Simulation summary

According to r²SCAN, a Si dangling bond (backed by two Si and one Ge) near the interface of SiO2 on Si0.75Ge0.25(110) strained to Si (0.8 Å into the Si0.75Ge0.25 from interface 2, total charge +1, reaction: Si-H + H in a bond of the channel → bare Si + H2) (remark: one path at one site in one model; the reactants have a lower arrangement; the same calculation in HSE06 missed its lab check) has a forward energy barrier of 0.64 eV and an energy of reaction (final minus initial state) of 0.03 eV. At the HSE06+D3(BJ) level, a near-interface O dangling bond bonded to three Hf for a-HfO₂ on 1L-WS₂ (1.8 Å into the amorphous HfO2 from interface 1, total charge 0, reaction: O-H + H′2 → O-H′ + HH′) (remark: one path at one site in one model; an end point may not be fully relaxed; more than one step, with one saddle converged; the path dips below its start; not checked against measurements) shows a forward energy barrier of 1.06 eV.